Crystal  Symmetry  measured  Theory  Result
KIO3  Pc, no. 7  KIO3 (P1): density = 3.93 g/cm³ (305 K)  r²SCAN  D_calc 4.00 g cm⁻³
VO2F  Cc, no. 9  -  r²SCAN, of the electrons alone, at long wavelengths  refractive index anisotropy (Δn) 0.528; refractive index n 2.270
Tc  P-3m1  Tc (hcp, P63/mmc): superconducting temperature = 8.2 K  anisotropic Eliashberg theory in PBEsol  superconducting critical temperature T_c (anisotropic Migdal–Eliashberg) 16.1 K
Pd3Te2  R32, no. 155  -  r²SCAN+rVV10  E_f -0.39 eV per atom